We ran DD-RSH-CAM on the N vacancy (VN) in Al7BN8 (space group Cm) (2a site at (0.42, 0, 0.67)) and found that its (+3/+2) defect level above the top of the valence band is 1.42 eV, its (+3/+2) defect level below the bottom of the conduction band is 4.55 eV, its (+2/+1) defect level above the top of the valence band is 1.69 eV, its (+2/+1) defect level below the bottom of the conduction band is 4.27 eV, its (+1/0) defect level above the top of the valence band is 4.77 eV and its (+1/0) defect level below the bottom of the conduction band is 1.19 eV.

We ran r²SCAN with HSE06 band edges on a Cu antisite on the Y site (CuY) in Y3CuGeS7 (space group P6_3) and found that its (−2/−4) defect level above the top of the valence band is 2.75 eV and its (−2/−4) defect level below the bottom of the conduction band is 0.11 eV.

We ran DFT-r2SCAN on the Y-C pair (YHf–CO) in m-HfO2 (remark: C_O–Y_Hf(+5) has rearranged away from the named sites; C_O–Y_Hf(+5) may not be converged) and found that its (+5/+3) defect level above the top of the valence band is 1.46 eV.

When In vacancy in BiInTeS2 (space group P21/m) is calculated with DD-RSH-CAM (remark: further charges may be stable), the (+3/+1) defect level above the top of the valence band is 0.48 eV, the (+3/+1) defect level below the bottom of the conduction band is 1.15 eV, the (+1/−1) defect level above the top of the valence band is 0.82 eV, the (+1/−1) defect level below the bottom of the conduction band is 0.81 eV, the (−1/−3) defect level above the top of the valence band is 1.18 eV and the (−1/−3) defect level below the bottom of the conduction band is 0.46 eV.

We ran r²SCAN+rVV10 with HSE06 band edges on F on Te's site in BaSc2Te4 (space group Pnma) (site 4c at 0.09 0.25 0.57) and found that its (+1/0) defect level above the top of the valence band is 1.02 eV and its (+1/0) defect level below the bottom of the conduction band is 0.02 eV.

When the vacancy-B pair (VN–BN) in h-BN (space group P6_3/mmc) is calculated with DFT-r2SCAN (remark: B_N–v_N(-2) has rearranged away from the named sites; B_N–v_N(-3) has rearranged away from the named sites; B_N–v_N(-3) may not be converged; at or just beyond a band edge in HSE06), the (−2/−3) defect level above the top of the valence band is 5.12 eV.

We ran PBE0 on the N-Al pair (NO–AlSi) in HfSiO4 (space group I4_1/amd) (remark: Al_Si–N_O(+6) has rearranged away from the named sites; Al_Si–N_O(+6) may not be converged; Al_Si–N_O(+4) has rearranged away from the named sites) and found that its (+6/+4) defect level above the top of the valence band is 0.84 eV.

We ran r²SCAN with HSE06 band edges on P-site C (CP) in Sr3P14 (space group P2_1/c) (4e site (0.25, 0.0, 0.68)) and found that its (+1/0) defect level above the top of the valence band is 0.67 eV, its (+1/0) defect level below the bottom of the conduction band is 1.87 eV, its (0/−1) defect level above the top of the valence band is 0.82 eV and its (0/−1) defect level below the bottom of the conduction band is 1.72 eV.